ZrSc₂CaO₆ (space group R3) / r2SCAN (remark: signs depend on the cell's orientation) / NLO coefficient d11: 2.24 pm/V / NLO coefficient d33: -2.06 pm/V / NLO coefficient d31: 1.00 pm/V / NLO coefficient d22: 0.64 pm/V
Hg₂AgBS₄ (space group Pmn2₁) / r2SCAN (remark: signs depend on the cell's orientation) / NLO coefficient d33: -62.8 pm/V / NLO coefficient d32: 22.8 pm/V / NLO coefficient d31: 20.5 pm/V
HfBaGe₂O₇ (space group C2) / r2SCAN (remark: signs depend on the cell's orientation) / NLO coefficient d22: -0.74 pm/V / NLO coefficient d23: 0.73 pm/V / NLO coefficient d14: -0.72 pm/V / NLO coefficient d16: -0.31 pm/V
Y₃LuO₆ (space group C2) / r2SCAN (remark: signs depend on the cell's orientation) / NLO coefficient d23: 0.19 pm/V / NLO coefficient d22: -0.12 pm/V / NLO coefficient d16: -0.10 pm/V / NLO coefficient d14: 0.00 pm/V
Al₄InCuS₈ (space group R3m) / r2SCAN (remark: signs depend on the cell's orientation) / NLO coefficient d22: -7.53 pm/V / NLO coefficient d33: -5.40 pm/V / NLO coefficient d31: 5.15 pm/V
Al₂InSb₃ (space group Cc) / r2SCAN (remark: signs depend on the cell's orientation) / NLO coefficient d33: 127 pm/V / NLO coefficient d12: 88.8 pm/V / NLO coefficient d11: -88.1 pm/V / NLO coefficient d32: -62.3 pm/V / NLO coefficient d31: -61.9 pm/V / NLO coefficient d13: 1.74 pm/V
MgTiIrGa (space group F-43m) / r2SCAN (remark: signs depend on the cell's orientation) / NLO coefficient d14: 22.9 pm/V
Sn₂Ru₃Ta₂ (space group R3m) / r2SCAN (remark: signs depend on the cell's orientation) / NLO coefficient d33: 230 pm/V / NLO coefficient d31: -56.4 pm/V / NLO coefficient d22: 15.1 pm/V